Computed values

| compound | space group | case | method | remark | net spin on the atom (in its Voronoi cell) [electrons] |
|---|---|---|---|---|---|
| HfO2 | Pca21 | Y on Hf's site next to a vacancy of O, charge +2, spin 1/2, on the O site with 3 Hf at a mean 2.10 Å, about C1 symmetry, nucleus: Hf with 7 O at 2.08 to 2.23 Å, 2.11 Å from the atom with the most spin | DD-PBE0 on HSE06 geometries | the electron may be partly the host's own | -0.007 |